First-principles data

| crystal | symmetry | case | measured | method | result |
|---|---|---|---|---|---|
| Zn₂SeTe | P3m1 | (112̄0) plane strained biaxially by -0.75% | - | DFT (PBE) | volume 26.3 Å³ per atom |
| tetragonal ZrOS | P4/nmm | +2% uniaxial strain along [110] | - | r2SCAN meta-GGA | hole mass (harmonic mean over directions) 0.508 m_e; energy relative to the unstrained cell 4.146 meV/atom; uniaxial stress, positive in tension 4.834 GPa |
| Li-In compound Li₃In₂ | R3̄m | - | - | DFT (PBE) | density of states within about 0.2 eV of the Fermi level 0.215 states/eV per atom; Drude plasma energy (mean over directions) 5.341 eV; Drude plasma energy (in the basal plane) 5.709 eV; Drude plasma energy (along c) 4.514 eV; resistivity times mean free path, ρλ (mean over directions) 17.09 10⁻¹⁶ Ω m²; resistivity times mean free path, ρλ (in the basal plane) 15.09 10⁻¹⁶ Ω m² |
| monoclinic Y2O3 | C2/m | - | Y2O3 (cubic, Ia-3): band gap 5.6 eV | DFT (PBE) | calculated band gap 4.02 eV |
| tungsten tin oxide (WSnO₄) | Pnna | (010) plane strained biaxially by +2.4% | - | DFT (PBEsol) | energy relative to the unstrained cell 6.785 meV/atom; mean in-plane stress, positive in tension 3.389 GPa |
| ScIn3N4 | P3m1 | -0.8% biaxial strain in the (0001) plane | - | DFT (PBEsol) | lattice constant a 3.501 Å; lattice constant c 11.26 Å; density 6.187 g/cm³; mean distance to the nearest neighbour 2.121 Å; shortest distance from N to its first shell of neighbours 2.082 Å; longest distance from N to its first shell of neighbours 2.165 Å |
| magnesium phosphide (Mg₃P₂) | P3̄m1 | (0001) plane strained biaxially by +0.5% | - | DFT (PBE) | energy relative to the unstrained cell -0.803 meV/atom; mean in-plane stress, positive in tension 0.604 GPa |
| tungsten rhodium carbide (W₂Rh₂C) | R3̄m | (0001) plane strained biaxially by -1.5% | - | DFT (PBEsol) | strain normal to the (0001) plane 1.179 % |